Compound & Symmetry & Case & Method & Remark & Result \\
\hline
tetragonal Ta$_4$NbW & P4/mmm & - & GGA-PBEsol & - & volume 17 Å³/atom \\
tetragonal HfTiAg$_{10}$ & I4/mmm & - & GGA-PBEsol & - & density of states within about 0.4 eV of the Fermi level 0.557 states/eV per atom; shear modulus (Hill average) 35.05 GPa; Young's modulus (Hill average) 95.85 GPa; highest zone-centre vibration of the computed cell 240.1 cm⁻¹; energy of mixing from HfAg5 and TiAg5 in the P4/mmm structure -2.763 meV/atom; Poisson's ratio (Hill average) 0.367 \\
RuIr$_2$Co$_2$ & - & (0001) thin film, film thickness ~10 Å, plane indexed on the ordered lattice, Cu replacing the outermost Ir atoms & DFT-LDA & - & work function 4.8 eV \\
tetragonal SnGe$_2$ & I-4m2 & Sb$_{\mathrm{Ge}}$ center (next to 4 Sn), 1 in every 20 substituted & optB86b-vdW & doubtful: it includes the strain energy of another functional's geometry & substitution energy 0.3 eV \\
MnIr5 & Cmmm & (010) surface, 11.4 Å film & PBEsol+SOC & - & surface energy 3.0 J/m2 \\
monoclinic Ru$_4$Bi$_7$Pb & Cm & - & GGA-PBEsol & - & energy of formation 0.1 eV/atom \\
orthorhombic TlIn$_4$I$_5$ & Immm & - & GGA-PBEsol & - & volume 40 Å³/atom \\
monoclinic Zr$_3$FeCu(100) surface & C2/m & film thickness 3.9 Å & HSE03 & - & density of states within about 0.2 eV of the Fermi level 0.867 states/eV per atom \\
monoclinic Cd$_2$Si$_2$SbPAs$_2$ & C2 & - & HSE & - & mean distance from P to its 2 nearest neighbours 2.265 Å; mean distance from Sb to its 2 nearest neighbours 2.554 Å \\
InGa3As3Sb & R3m & Si substituting for Ga (site 1 of 3), 1 in 12 & BEEF-vdW & - & density of states within about 0.4 eV of the Fermi level 0.155 states/eV per atom \\
tetragonal Mg$_2$Rh$_4$SnGe & P4/mmm & neutral C$_{\mathrm{i}}$ center, 32-atom supercell, elemental reference states & optB88-vdW & doubtful: it includes the strain energy of another functional's geometry & defect formation energy 3.2 eV \\
Ir2BiO6 & P-31m & (11-20) surface, 5.3 Å film & HSE & not the ground state & ionization energy 6.2 eV \\